First-principles data

r2SCAN run on Zr3Ru2Rh in P4/mmm finished: mean imaginary dielectric constant ε₂ due to interband transitions at wavelengths of 800 to 2500 nm = 37
r2SCAN run on Ti4C in R-3m finished: absorption cross section per unit volume of a small sphere in water from 400 to 700 nm = 14 μm²/μm³, absorption cross section per unit volume of a small sphere in water from 700 to 1350 nm = 6.4 μm²/μm³
r2SCAN run on urusovite CuAlO5As finished: incompressibility = 73 GPa
r2SCAN run on In2HfSc9 in P4/mmm finished: Sc-3d N(EF) per eV per Sc atom = 0.71, Hf-5d N(EF) per eV per Hf atom = 0.93, In-5s N(EF) per eV per In atom = 0.012, In-5p N(EF) per eV per In atom = 0.20
HSE06 run on Y2ScIn3Te6 in C2/m finished: calculated band gap Eg = 0.1 eV
r2SCAN run on Ni2UGe2 in I4/mmm finished: number of 6d electrons per uranium atom in filled states = 2.8, occupied U 6d band centre relative to EF = -3.21 eV, number of 5f electrons per uranium atom in filled states = 2.9, occupied U 5f band centre relative to EF = -0.82 eV, number of 3d electrons per nickel atom in filled states = 8.9, occupied Ni 3d band centre relative to EF = -2.16 eV
r2SCAN + SOC run on FeBi2YO6 in R3 finished: MCA constant = 0.13 MJ/m³, magneto-crystalline anisotropy energy E_MCA = 0.11 meV per magnetic atom
r2SCAN+rVV10 run on Eu4Sb2O in I4/mmm finished: solar absorptance of an opaque sample = 68 %, luminous transmittance T_lum for a 10 nm thin film = 54 %, hyperbolic window width = 0.00 eV, mean imaginary dielectric constant ε₂ due to interband transitions at wavelengths of 800 to 2500 nm = 11